Crystal & Symmetry & Case & Functional & Remark & Result \\
\hline
V$_{6}$GeSb & Pm$\bar{3}$, #200 & Si$_{Sb}$, 1 of 4 replaced & MS-B86bl & - & energy of substitution -0.84 eV \\
Ga$_{2}$BAs$_{2}$Sb & Imm2, #44 & (100) surface plane, 9.7 Å thick film & r²SCAN & - & electron affinity (EA) 4.21 eV \\
BeCu2Br4 & I-42m & (100) surface, 11.2 Å film & SCAN+rVV10 & - & electron affinity (EA) 3.32 eV \\
hexagonal VSi$_{2}$ & - & - & AM05 & - & DOS within ~0.4 eV of E$_{F}$ 0.467 states/eV per atom \\
Ga$_{2}$Pd$_{4}$ZrSc & P$\bar{6}$m2, #187 & Zr$_{i}$[0], 32 atoms per supercell & r²SCAN & - & displacement d$_{max}$ of the most displaced host atom 1.494 Å \\
Ga$_{2}$MoNb$_{2}$ & P4/mbm, #127 & (100) surface plane, 10.1 Å thick film & MVS & - & DOS within ~0.2 eV of E$_{F}$ 0.631 states/eV per atom \\
Ta$_{3}$B$_{2}$ & P4/mbm, #127 & Se$_{B}$, 1 of 12 replaced & HSE & doubtful: it includes the strain energy of another functional's geometry & energy of substitution 2.15 eV \\
Al$_{2}$CuPtTi$_{2}$ & P$\bar{6}$m2, #187 & - & PET-OMAD-S (machine-learned potential) & - & average volume per atom 14.7 Å3/atom \\
BN & F$\bar{4}$3m, #216 & Pt$_{B}$, 1 of 27 replaced & r²SCAN & - & total spin moment m$_{s}$ of the cell 3 μB \\
Zr$_{4}$SiC$_{2}$ & P2$_{1}$/m, #11 & Si$_{C}$[0], 28-atom supercell, elemental reference states & LDA & doubtful: it includes the strain energy of another functional's geometry & E$_{form}$ 1.15 eV \\
Zn$_{5}$CdO$_{6}$ & Cm, #8 & V$_{Zn}$[0] (site 2 of 5), 24 atoms per supercell & r2SCAN+rVV10 & - & total spin moment m$_{s}$ of the cell 1.961 μB; max. atomic spin moment m$_{s}$ 0.366 μB \\
B2 VRu & Pm-3m & (110) surface, 12.6 Å film & WC & doubtful: it includes the strain energy of another functional's geometry & γ$_{surf}$ 2.57 J/m2 \\